{"formula": "interstitial H in non-crystalline In-W oxide of metal ratio In:W = 5:1", "case": "structure 3, 165 atoms per cell", "xc": "r2SCAN + transition-state theory", "remark": "a learned potential made the glass; not checked against measurements", "H/D diffusivity ratio, DH/DD, at 100 °C": 2.2, "H/D diffusivity ratio, DH/DD, at 200 °C": 1.9, "H/D diffusivity ratio, DH/DD, at 300 °C": 1.8, "H/D diffusivity ratio, DH/DD, at 400 °C": 1.6}
{"formula": "the aqueous oxidation of the Si-Si bond of Si(SiH3)2F-SiH3 (a cluster model of silicon) by peracetic acid with HF", "case": "3 further explicit waters, etchant at 1 mol/L, its parts already together, multistep oxidation", "xc": "ωB97M-V/SMD//B3LYP-D4", "remark": "this method missed its lab check", "ΔG‡ component at 25 °C from the electronic energy in vacuum [kJ/mol]": 60.0, "implicit solvation term in ΔG‡ (25 °C) [kJ/mol]": -30.7, "zero-point correction to the Gibbs free energy barrier at 25 °C [kJ/mol]": -1.1, "thermal enthalpy contribution to the Gibbs free energy of activation at 25 °C [kJ/mol]": 0.2, "entropy term (-TΔS) of the free energy barrier at 25 °C [kJ/mol]": 55.3}
{"formula": "Mo₂C", "sg": "#60", "case": "yttrium diffusing by the vacancy mechanism, on the Mo site, paired with a V_Mo, axes a < c < b", "xc": "RPBE on r2SCAN geometries", "remark": "not checked against measurements; activation energies built on it missed their lab check", "activation energy for migration in the [001] direction [eV]": 3.34, "upper bound on the barrier to 3D long-range migration, Em [eV]": 3.58, "highest saddle-point energy for solute jumps, relative to the most stable solute–vacancy pair [eV]": 2.79}
{"formula": "amorphous InGaZnO_x (In/Ga/Zn molar ratio 1/3/6)", "case": "O atom (bonded to 3 In and 1 Zn; 3.78 Å from the defect) at an O vacancy holding one H (charge -1; as H on metal; the missing O was bonded to 1 Ga and 3 Zn; nearest metals Zn at 1.5 Å, Ga at 1.7 Å, Zn at 2.0 Å, Zn at 2.3 Å and Ga at 3.5 Å)", "xc": "HSE06 on r2SCAN geometries", "remark": "such values missed their lab check; a learned potential made the glass; metals trap two of the electrons, and in HSE06 such forms are almost never as stable as charge +1", "electric quadrupole coupling constant C_Q of the O-17 nucleus [MHz]": 4.36}
{"formula": "NbSi₂", "sg": "#180", "case": "C40-type, sheared along [01-10] on the (0001) plane, remaining stresses relaxed to zero", "xc": "PBEsol", "remark": "the same calculation in r2SCAN missed its lab check", "ideal shear strength τ_max (first peak of true stress vs. strain) [GPa]": 21.9}
{"formula": "GaN", "case": "Li_Ga–Fᵢ pair, net magnetization 0 μB (q = +1), 1 μB (q = 0)", "xc": "HISS", "remark": "the same atoms are lower as another defect; the spin is unsure; may be a broken-symmetry spin state; this method missed its lab check", "(+/0) level relative to the valence band maximum [eV]": 0.80, "(+/0) level's depth below the conduction band minimum [eV]": 3.26}
{"formula": "IrO₂", "sg": "#136", "case": "Re_Ir, chemical potentials bounded by the elemental phases or spontaneous vacancy formation, competing compounds not considered", "xc": "optB86b-vdW on r2SCAN geometries", "remark": "not checked against measurements", "defect formation energy of dissolved Re, Ir-rich chemical potentials, bulk Re reference [eV]": -1.74, "defect formation energy of dissolved Re, O-rich chemical potentials, bulk Re reference [eV]": -4.57}
{"formula": "free-standing ZrO₂ slab (parent phase: polar orthorhombic Pca21, orientation: (101), cation layers: 8)", "case": "c-axis polarization, 1 H₂O added to each side of the slab, in-plane cell area 37 Å²", "xc": "LDA on r2SCAN+rVV10 geometries", "remark": "not checked against measurements; it may have no barrier to the lower form; sensitive to the arrangement of H; only metastable", "electron potential energy in vacuum outside the positive polar surface minus that outside the negative one [eV]": -1.45}
{"formula": "loss of the acetylacetonate ligand from Ir(acac)(CO)₂* to give Ir(CO)₂* + acac* on Ir(211) bearing 4.4 preadsorbed Al per nm²", "case": "1.82 nm² cell, acac: acetylacetonate", "xc": "rev-vdW-DF2", "remark": "this method missed its lab check on clean surfaces' barriers; an adsorbed state may be short-lived; no saddle, as the path falls straight to the products", "ΔE_max of the proposed path vs. adsorbed reactant [eV]": 0.08}
{"formula": "amorphous InGaZnO_x (In/Ga/Zn molar ratio 3/1/1)", "case": "Ga atom (bonded to 4 O; 3.60 Å from the defect) at an O vacancy holding one H (charge +1; as H on metal; the missing O was bonded to 2 In and 2 Zn; nearest metals Zn at 1.7 Å, Zn at 1.8 Å, In at 2.5 Å, In at 2.7 Å and Zn at 3.6 Å)", "xc": "r²SCAN", "remark": "not checked against measurements; a learned potential made the glass; without the cell's charged background, about 0.2 eV higher per unit of positive charge; with the core hole its sign may differ", "Ga 1s BE shift (initial state only) vs. mean Ga BE of the defect-free film [eV]": 0.20, "Ga 1s binding energy shift without final-state effects, relative to the same atom in the absence of the defect [eV]": -0.01}
{"formula": "substrate-free film of 6 cation layers cut parallel to (10-10) from a wurtzite-type ZnO crystal (P63mc)", "case": "2x1 cell, bare film, Ca-doped at 1 Zn sites, cell area 34 Å², dopants in the central layers", "xc": "r2SCAN+rVV10", "remark": "not checked against measurements", "mean Δ bond vector, doped vs undoped, cation layer 1 from the surface, symmetrized over both faces [Å]": 0.03, "mean Δ bond vector, doped vs undoped, cation layer 2 from the surface, symmetrized over both faces [Å]": 0.04, "mean Δ bond vector, doped vs undoped, cation layer 3 from the surface, symmetrized over both faces [Å]": 0.12}
{"formula": "an extra Ni atom in amorphous GeS2", "case": "charge 0, mean over cells", "xc": "r²SCAN", "remark": "not checked against measurements; a learned potential made the glass; the guest binds to a flaw of the glass in some cells; charge or spin leaves the guest in some cells", "overall barrier to travel 10 Å from the most stable position [eV]": 1.64}